{"formula": "IrCp(CO)2 adsorbed on Ir(111) precovered with 1.9 (Cp) per nm²", "case": "1.61 nm² cell", "xc": "r2SCAN+rVV10//rev-vdW-DF2", "remark": "the same calculation in rev-vdW-DF2 missed its lab check on clean surfaces; an adsorbate's ring lies on the surface, and has nearly left its metal; the layer has a lower arrangement that the search missed", "adsorption energy (negative if bound) [eV]": -3.61, "change in adsorption energy from the clean surface (positive if weaker) [eV]": 0.47}
{"formula": "normal Si–N bond at the polar-face nitrided SiO2/4H-SiC interfaces", "case": "0.3 Å into the amorphous SiO2 from interface 1, the Si face, (0001), of 4H-SiC against nitrided SiO2, total charge 0, reaction: among the atoms of Si-N + HCl, a step that breaks Si-C and Cl-H and forms Si-Cl, Si-C and N-H", "xc": "HISS + transition-state theory with a kT/h prefactor", "remark": "one path at one site in one model; a more direct path may be much lower; more than one step, with one saddle converged; not checked against measurements", "log10 of the zero-point-corrected reverse rate per second (at 125 °C)": -8.6, "log10 of the zero-point-corrected reverse rate per second (at 400 °C)": 0.4}
{"formula": "Cu", "sg": "Fm-3m", "case": "randomly placed Mg atoms on Cu sites, 12.0 per 100 lattice sites", "xc": "LDA on PBEsol geometries", "density of states at the Fermi level [states/(eV atom)]": 0.29}
{"formula": "a-In–Ga–Zn–O with cation ratio In:Ga:Zn = 1:2:1", "case": "O atom (bonded to 1 In, 1 Ga and 1 Zn; 2.62 Å from the defect) at interstitial H (charge -1; as H on metal; nearest metals Ga at 1.6 Å, Zn at 2.6 Å, Ga at 2.8 Å, Zn at 2.9 Å and In at 3.0 Å)", "xc": "LAK on r2SCAN geometries", "remark": "such values missed their lab check; a learned potential made the glass; usually not the lowest form at this charge; includes a lasting rearrangement of the glass; the sign means little, as η is near 1", "quadrupole coupling C_Q of ¹⁷O [MHz]": 4.97}
{"formula": "gaseous Ti(NHMe)(OMe)3", "case": "name: trimethoxo(methylamido)titanium", "xc": "binary-encounter-Bethe (BEB) theory on G0W0 levels//ωB97X-D3(BJ)", "remark": "not checked against measurements", "total electron-impact ionization cross section at 10 eV [Å²]": 0.185, "total electron-impact ionization cross section at 12 eV [Å²]": 1.19, "total electron-impact ionization cross section at 15 eV [Å²]": 3.33, "total electron-impact ionization cross section at 20 eV [Å²]": 8.59, "total electron-impact ionization cross section at 30 eV [Å²]": 16.2, "total electron-impact ionization cross section at 50 eV [Å²]": 22.8}
{"formula": "reaction intermediate of Si-N bond cleavage by OH⁻ ions in water for SiF3-NHSiH3, a molecular cluster model of silicon nitride", "case": "no further explicit waters, etchant at 1 mol/L, associative path; at this point: adduct", "xc": "ωB97M-V/SMD//B3LYP-D4", "Si-N Wiberg bond order (bond to the leaving group)": 0.75, "intrinsic atomic orbital charge on the central Si [e]": 1.95, "intrinsic atomic orbital charge on the leaving N [e]": -1.20, "Si-O Wiberg bond order (new bond)": 0.70}
{"formula": "Co_5 on clean monoclinic WO3(001)", "case": "lowest-energy non-flat-lying structure", "xc": "r2SCAN+rVV10", "shortest Co-Co distance within the cluster [Å]": 2.21, "shortest distance to a surface O atom [Å]": 1.82, "net Bader charge on the cluster [e]": 2.10, "net Hirshfeld spin moment on the cluster [μB]": 9.7, "adhesion energy against the free cluster frozen in this shape (positive if bound) [eV]": 7.56}
{"formula": "AlN", "case": "defect pair of Si on the Al site and Ge on the Al site (Si_{Al}–Ge_{Al}), charge +1, spin 1/2, about Cs symmetry, nucleus: N with 3 Al at 1.87 to 1.91 Å and 1 Ge at 1.96 Å, 1.96 Å from the atom with the most spin", "xc": "DD-PBE0 on HSE06 geometries", "remark": "this charge is never the stable one", "isotropic ¹⁴N hyperfine coupling a [MHz]": 61.0, "axial ¹⁴N hyperfine coupling b (A∥ = a + 2b) [MHz]": 6.65, "quadrupole coupling eQVzz/h of ¹⁴N [MHz]": 1.51, "net spin on the atom (in its Voronoi cell) [electrons]": 0.143}
{"formula": "anatase TiO2:Si (I41/amd) with Si_Ti on 6.25% of Ti sites, 1.8×10²¹ cm⁻³", "case": "regularly spaced neutral dopants, constrained to the pristine r2SCAN cell, no SO coupling", "xc": "TASK on r2SCAN geometries", "remark": "not checked against measurements", "shift of the valence band edge on doping (aligned at the host's cores) [eV]": 0.066, "spectral weight kept by the valence band edge [%]": 96, "share of the valence band edge on Si [%]": 0.0, "shift of the conduction band edge on doping (aligned at the host's cores) [eV]": 0.073, "spectral weight kept by the conduction band edge [%]": 92, "share of the conduction band edge on Si [%]": 0.0}
{"formula": "I-substituted 2H-MoSe2 (P63/mmc, 1% of Se replaced, N_I = 3.2×10²⁰ cm⁻³)", "case": "bulk layered, periodic doping with neutral dopants, undoped r2SCAN+rVV10 lattice constants kept, 3m site", "xc": "r2SCAN+rVV10", "remark": "not checked against measurements", "mean nearest-neighbor distance of I [Å]": 2.748, "displacement of I from the lattice site [Å]": 0.27, "mean nearest-neighbor distance of the replaced atom in the undoped host [Å]": 2.530}
{"formula": "reaction Cu(hfac)2* → Cu(CF3C(O)CC(CF3)O)(hfac)* + H* on Al/Cu-terminated η2-CuAl(001) (axes b < c < a)", "case": "hfac: hexafluoroacetylacetonate", "xc": "optB88-vdW//rev-vdW-DF2", "remark": "this method puts whole depositions too far uphill", "reaction energy (each species adsorbed separately) [eV]": -0.26}
{"formula": "amorphous indium gallium oxide with an atomic In:Ga ratio of 3:1", "case": "O atom (bonded to 3 In; 3.82 Å from the defect) at interstitial H (charge -1; as H on metal; nearest metals Ga at 1.7 Å, In at 2.0 Å, Ga at 2.6 Å, In at 3.6 Å and Ga at 3.7 Å)", "xc": "r2SCAN meta-GGA", "remark": "not checked against measurements; a learned potential made the glass; usually not the lowest form at this charge; without the cell's charged background, about 0.2 eV higher per unit of positive charge; with the core hole its sign may differ", "initial-state O 1s binding-energy shift (relative to its element's mean in the defect-free film) [eV]": -0.42, "initial-state O 1s binding-energy shift (relative to the same atom without the defect) [eV]": 0.02}
{"formula": "a-InGaZnO4 (6.9 OH/nm²)", "case": "Hf atom (in C4H13HfN2O; bonded to O and 2 N, and to 2 O of the surface) of the adsorbed product of the step O-Hf(NMe2)3* + H2O → O-Hf(NMe2)2(OH)* + HNMe2 (earlier: Hf(NMe2)4 binds at O-H and loses NMe2 as HNMe2), 0.86 nm⁻² coverage", "xc": "PBEsol ΔSCF on r2SCAN+rVV10 geometries", "remark": "its lab check passed, but had no case like this; one small patch, and a learned potential made the glass; the surface is metastable, as it has a lower form; its calibration, in a metal, may not carry over; the product may have lower forms; less sure for a transition metal in a compound", "core-level Hf 4f7/2 binding energy (from the vacuum level of the adsorbate-free surface, calibrated to one measured line) [eV]": 20.32}
{"formula": "the reaction Ru(EtCp)* + H* → Ru* + EtCpH* on Al/Ru-terminated RuAl(110)", "case": "EtCpH: 1-ethylcyclopentadiene", "xc": "harmonic transition-state theory on rev-vdW-DF2", "remark": "this method missed its lab check on barriers; DFT didn't follow the whole path", "log10 of the forward rate constant in s⁻¹ (200 °C, per site at unit coverages)": -9.9, "log10 of the forward rate constant in s⁻¹ (300 °C, per site at unit coverages)": -6.1, "log10 of the forward rate constant in s⁻¹ (400 °C, per site at unit coverages)": -3.4, "log10 of the backward rate constant in s⁻¹ (300 °C, per site at unit coverages)": 7.0}
{"formula": "W(110) slab with a p(2×1) array of O adatoms in threefold-coordinated hollows (½ monolayer)", "case": "Cl atom (bonded to 3 W of the surface) of reacted HfCl4 (split into Cl3Hf (on O and W) and Cl (on W)), 0.88 nm⁻² coverage", "xc": "r2SCAN ΔSCF on r2SCAN+rVV10 geometries", "remark": "its lab check passed, but had no case like this; other products may be lower", "core-level Cl 2p3/2 binding energy (from the Fermi level, calibrated to one measured line) [eV]": 199.26}
{"formula": "gaseous BH(tBu)2", "case": "name: bis(tert-butyl)borane", "xc": "binary-encounter-Bethe (BEB) theory on G0W0 levels//ωB97X-D3(BJ)", "remark": "not checked against measurements", "electron energy at the peak of the ionization cross section [eV]": 72}